{"compound": "monoclinic hafnium dioxide", "system": "S_{O}, on the O site with 3 Hf neighbours at a mean 2.08 Å, net spin 0 μB at charge +8 and 1 μB at charge +7", "method": "HISS", "remark": "it has rearranged away from the named sites; the same atoms are lower as another defect; one charge is never the lowest (negative U); an unsure charge correction; the host also self-traps holes; such values missed their lab check", "Franck-Condon photoionization energy for hole release from charge +8 [eV]": 4.68}
{"compound": "monoclinic zirconium oxide", "system": "Ge_{Zr}, net spin 0 μB at charge 0 and 1 μB at charge -1", "method": "DD-r2SCAN", "remark": "one charge is never the lowest (negative U); such values missed their lab check", "vertical electron photoionization energy of the defect in charge state -1 [eV]": 3.70}
{"compound": "α-aluminium oxide", "system": "Au_{i}, net spin 0 μB at charge +1 and 1 μB at charge 0, in a metastable form at charge 0", "method": "r²SCAN", "remark": "one charge is never the lowest (negative U); it has rearranged away from the named sites; such energies were too low in their lab check", "vertical electron photoionization energy of the defect in charge state 0 [eV]": 2.86, "vertical emission energy for radiative capture of a hole by the defect in charge state 0 [eV]": 4.29}
{"compound": "wurtzite GaN", "space_group": "P63mc", "system": "Ta on Ga's site, net spin 0 μB at charge +2 and 1 μB at charge +1", "method": "r²SCAN", "remark": "one charge would lose its carrier to a band; such energies were too low in their lab check", "vertical electron photoionization energy of the defect in charge state +1 [eV]": 0.51, "vertical emission energy for radiative capture of a hole by the defect in charge state +1 [eV]": 1.85}
{"compound": "bixbyite In2O3", "space_group": "Ia-3", "system": "Mo on In's site, on the In site with 6 O neighbours at a mean 2.19 Å, net spin 1 μB at charge +2 and 2 μB at charge +1, in a metastable form at charge +2", "method": "HSE06", "remark": "such energies were too low in their lab check", "vertical electron photoionization energy of the defect in charge state +1 [eV]": 1.33}
{"compound": "alpha-quartz SiO2", "space_group": "P3221", "system": "Ga on Si's site next to interstitial H, net spin 0 μB at charge 0 and 1 μB at charge -1", "method": "r²SCAN", "remark": "it has rearranged away from the named sites; one charge is never the lowest (negative U); such energies were too low in their lab check", "vertical electron photoionization energy of the defect in charge state -1 [eV]": 2.96, "vertical emission energy for radiative capture of a hole by the defect in charge state -1 [eV]": 3.64}
{"compound": "IGZO", "space_group": "P2/m", "system": "P_{O}, with its cations ordered, on the O site with 2 Ga + 2 Zn neighbours at a mean 2.03 Å, net spin 1 μB at charge 0 and 0 μB at charge -1, in a metastable form at charge -1", "method": "HISS", "remark": "one charge is never the lowest (negative U); such values missed their lab check", "vertical electron photoionization energy of the defect in charge state -1 [eV]": 2.08, "vertical emission energy for radiative capture of a hole by the defect in charge state -1 [eV]": 1.96}
{"compound": "HfZrO4", "space_group": "Pc", "system": "Co on Hf's site, net spin 4 μB at charge +1 and 5 μB at charge 0, in a metastable form at charge +1", "method": "HSE06", "remark": "the same atoms are lower as another defect; may be a broken-symmetry spin state; the host also self-traps holes; such energies were too low in their lab check", "Franck-Condon photoionization energy for hole release from charge +1 [eV]": 1.62}
{"compound": "β-Si3N4", "space_group": "P63/m", "system": "P on N's site, on the N site with 3 Si neighbours at a mean 1.74 Å, net spin 1 μB at charge -1 and 0 μB at charge -2, in a metastable form at charge -2", "method": "r²SCAN", "remark": "one charge is never the lowest (negative U); such energies were too low in their lab check", "vertical electron photoionization energy of the defect in charge state -2 [eV]": 2.33, "vertical emission energy for radiative capture of a hole by the defect in charge state -2 [eV]": 2.66}
{"compound": "diamond cubic silicon", "space_group": "Fd-3m", "system": "B_{i}, net spin 0 μB at charge +1 and 1 μB at charge 0", "method": "DD-r2SCAN", "remark": "one charge is never the lowest (negative U); such values missed their lab check", "vertical electron photoionization energy of the defect in charge state 0 [eV]": 0.94, "vertical emission energy for radiative capture of a hole by the defect in charge state 0 [eV]": 0.21}
{"compound": "4H-silicon carbide", "space_group": "P6_3mc", "system": "F_{C}, on the hexagonal site of C, net spin 1 μB at charge 0 and 0 μB at charge -1, in a metastable form at charge 0", "method": "HISS", "remark": "such values missed their lab check", "vertical electron photoionization energy of the defect in charge state -1 [eV]": 0.95, "vertical emission energy for radiative capture of a hole by the defect in charge state -1 [eV]": 2.74}
{"compound": "beta-Ga2O3", "space_group": "C2/m", "system": "Pt on Ga's site, on the Ga site with 6 O neighbours at a mean 2.00 Å, net spin 0 μB at charge +1 and 1 μB at charge 0", "method": "HSE06", "remark": "such energies were too low in their lab check", "vertical electron photoionization energy of the defect in charge state 0 [eV]": 2.25}
{"compound": "cubic gallium(III) arsenide", "system": "V_{As}, net spin 0 μB at charge +1 and 1 μB at charge 0", "method": "r²SCAN", "remark": "one charge is never the lowest (negative U); such energies were too low in their lab check", "vertical electron photoionization energy of the defect in charge state 0 [eV]": 0.66, "vertical emission energy for radiative capture of a hole by the defect in charge state 0 [eV]": 0.29}